formula & space group & theory & lattice constant a [Å] & observed \\
\hline
OsTe2 & Pa-3 & vdW-DF3-opt2 & 6.444 & a = 6.382 Å (pyrite type) \\